Simulation summary

r²SCAN predicts that cleavage through a sheet of Re on Al sites in the (111) plane of aluminum [Fm-3m, No. 225] (Γ_Re = 3.63 nm⁻² (1 per 4 primitive 2D cells), cell charge q = 0, cleaved between atomic planes spaced by 2.30 Å) has an unrelaxed E_sep (opening δ = 0.25 Å) of 0.197 J m⁻², an unrelaxed E_sep (opening δ = 0.45 Å) of 0.522 J m⁻², an unrelaxed E_sep (opening δ = 0.51 Å) of 0.628 J m⁻², an unrelaxed E_sep (opening δ = 0.65 Å) of 0.873 J m⁻², an unrelaxed E_sep (opening δ = 0.9 Å) of 1.257 J m⁻² and an unrelaxed E_sep (opening δ = 1.4 Å) of 1.770 J m⁻².
r²SCAN predicts that cleavage on the (111) plane of Si [Fd-3m] (cut between atomic planes 2.36 Å apart) has an unrelaxed E_sep (opening δ = 0.15 Å) of 0.103 J m⁻², an unrelaxed E_sep (opening δ = 0.3 Å) of 0.343 J m⁻², an unrelaxed E_sep (opening δ = 0.45 Å) of 0.649 J m⁻², an unrelaxed E_sep (opening δ = 0.6 Å) of 0.979 J m⁻², an unrelaxed E_sep (opening δ = 0.8 Å) of 1.418 J m⁻² and an unrelaxed E_sep (opening δ = 1.05 Å) of 1.925 J m⁻².